First-principles data

## gas-phase dissociative ionization e⁻ + TeMe(CF3) → TeMe⁺ + CF3 + 2 e⁻
ωB97M-V//ωB97X-D3(BJ) results
remark: not checked against measurements
thermochemical threshold at 0 K: 10.64 eV

## electron-attachment-induced dissociation of B₂Cl₄ gas into the BCl₂⁻ anion and neutral BCl₂, parent molecule: diboron tetrachloride
r2SCAN-D4//ωB97X-D3(BJ) results
remark: not checked against measurements
thermochemical threshold at 0 K: 2.85 eV

## dissociative attachment of a free electron to OsF₆ (gas phase, products OsF₅⁻ and F)
PBE0-D3(BJ)//ωB97X-D3(BJ) results
remark: not checked against measurements
thermochemical threshold at 0 K: -0.56 eV

## gas-phase dissociative electron attachment e⁻ + MoO2(OMe)2 → MoO(OMe)2⁻ + O
ωB97M-V//ωB97X-D3(BJ) results
remark: not checked against measurements
thermochemical threshold at 0 K: 5.25 eV

## gas-phase ion-pair formation e⁻ + Sn(OMe)3 → Sn(OMe)2⁻ + OCH3⁺ (rearranged) + e⁻
ωB97M-V//ωB97X-D3(BJ) results
remark: not checked against measurements
thermochemical threshold at 0 K: 7.64 eV

## the gas-phase dissociative electron attachment e⁻ + Co(acac) → Co⁻ + acac, acac: acetylacetonato
CCSD(T)//ωB97X-D3(BJ) results
remark: not checked against measurements
thermochemical threshold at 0 K: 3.03 eV

## OH⁺ + OH + 2e⁻ channel in electron ionization of gaseous H₂O₂, parent molecule: hydrogen peroxide
PBE0-D3(BJ)//ωB97X-D3(BJ) results
thermochemical threshold at 0 K: 14.94 eV

## the gas-phase dissociative ionization e⁻ + Si(allyl)Cl3 → Si(allyl)Cl2 + Cl⁺ + 2 e⁻
B2GP-PLYP-D3(BJ)//ωB97X-D3(BJ) results
remark: not checked against measurements
thermochemical threshold at 0 K: 17.60 eV